DFT results

Within PET-OMat-S (machine-learned potential), rhombohedral SrNiCuAl (R3m, #160) (remark: without LO-TO splitting) is found to have an ω_max(Γ) of 335 cm⁻¹.
Within GFN1-xTB (tight binding), Si11C (P3m1) is found to have a volume per atom of 20.2 Å^3/atom.
Within RS-DDH+SOC, LaGaSe2 (Pmn21) is found to have a calculated bandgap energy of 1.97 eV.
chalcopyrite CuGaTe2 (I-42d) was studied in r2SCAN, where its volume per atom equals 27.3 Å^3/atom.
Al4Ga (I4/m) was studied in PBEsol, where its N(E) within ~0.2 eV of EF equals 0.395 states/eV per atom.
Rb2MoCl4Br2 (I4/mmm) was studied in PBEsol, where its formation energy equals -1.41 eV atom⁻¹.
Na2LiInBr2Cl4 (P1) (+1.6% uniaxial strain along [100]) was studied in r2SCAN, where its lattice parameter a equals 6.821 Å, its b-axis lattice constant equals 6.734 Å, its lattice parameter c equals 7.664 Å, its density equals 2.916 g/cm3, its average nearest-neighbor distance ⟨dNN⟩ equals 2.597 Å and its shortest Br–neighbor distance in the first coordination shell equals 2.634 Å.
Within r2SCAN, hexagonal Zr6Ga2P (P-62m, #189) is found to have a N(E) within ~0.2 eV of EF of 0.790 states/eV per atom.
Sc2PdPtZn (Cm) was studied in HISS, where its N(E) within ~0.4 eV of EF equals 0.440 states/eV per atom and its mixing enthalpy with respect to Immm Sc2Pd2Zn and Immm Sc2Pt2Zn equals -8.941 meV per atom.
CsRb3K2As2 (P3m1) was studied in PET-OMAD-S (machine-learned potential), where its elastic constant C44 equals 6.11 GPa, its Poisson's ratio νH in the Hill approximation equals 0.268, its isotropic aggregate VP equals 2.631 km/s, its transverse acoustic velocity vT in polycrystalline form equals 1.482 km/s and its Debye temperature ΘD from the average sound velocity equals 143.2 K.
Cd3SSe2 (P3m1) was studied in M06-SX, where its volume per atom equals 27.5 Å^3/atom.
Within PBEsol, triclinic Cs2LiAg3Cl4I2 (P1, #1) is found to have a transverse acoustic velocity vT in polycrystalline form of 0.914 km/s and a Debye temperature ΘD from the average sound velocity of 96.56 K.
monoclinic Cd3ZnSe3Te (Pm, #6) was studied in HISS, where its calculated bandgap energy equals 1.96 eV.
K2RuO2Cl4 (I4/mmm) was studied in MACE-MPA-0 (machine-learned potential), where its formation energy equals -1.29 eV atom⁻¹.
tetragonal Co2HfGa (P4/mmm, #123) (biaxial ε∥ = -1.5%, (001) plane) was studied in HSE06 (remark: without LO-TO splitting), where its ω_max(Γ) equals 258 cm⁻¹.
tetragonal RbLiGa2S4 (I-4, #82) (biaxial ε∥ = +3%, (100) plane) was studied in PBEsol, where its volume per atom equals 24.1 Å^3/atom.
Within PET-OMat-S (machine-learned potential), cubic LiYAuGa (F-43m, #216) is found to have an elastic constant C11 of 60.06 GPa, an elastic constant C12 of 61.05 GPa and an elastic constant C44 of 9.80 GPa.
tetragonal Zr4WCr (P4/mmm, #123) (in the Ta4WCr lattice) was studied in SevenNet-l3i5 (machine-learned potential) (remark: without LO-TO splitting), where its ω_max(Γ) equals 263 cm⁻¹.
rhombohedral FePbF6 (R-3, #148) was studied in PBEsol, where its formation energy equals -2.11 eV atom⁻¹.
cubic ScNiBi (F-43m, #216) (in the YNiBi lattice) was studied in HSE06, where its calculated bandgap energy equals 0.25 eV.
monoclinic Li2Ba2ZrS5 (C2/m, #12) (biaxial ε∥ = +0.5%, (001) plane) was studied in r2SCAN (remark: without LO-TO splitting), where its ω_max(Γ) equals 450 cm⁻¹.
trigonal VHfWC3 (P-3m1, #164) was studied in PET-OMAD-S (machine-learned potential), where its elastic constant C44 equals 198.4 GPa, its Poisson's ratio νH in the Hill approximation equals 0.261, its isotropic aggregate VP equals 6.516 km/s, its transverse acoustic velocity vT in polycrystalline form equals 3.706 km/s and its Debye temperature ΘD from the average sound velocity equals 563.1 K.
Ga2Al3As4Bi (R3m) was studied in HISS, where its calculated bandgap energy equals 0.42 eV.
Within HSE06, cubic ScAgCuGa (F-43m, #216) is found to have a compression modulus of 101 GPa.